Computed values

DFT-r2SCAN run on yttrium tantalum niobium oxide Y2TaNbO8 (space group C222) (remark: doubtful: it includes the strain energy of another functional's geometry) finished: ΔH_mix relative to YNbO4 (I-4m2) and YTaO4 (I-4m2) = 0.502 meV/atom